DFT results

According to RPBE at r2SCAN's lattice, P on In's site next to P on In's site in zinc-blende InP [F-43m] (charge -2, C1 symmetry) (remark: further local modes may be missing) has a mean distance from P to 3 P neighbours (for one of the defect's two P, 64-site cell, one k-point) of 2.196 Å and a mean distance from P to 2 P neighbours (for the other of the defect's two P, 64-site cell, one k-point) of 2.203 Å.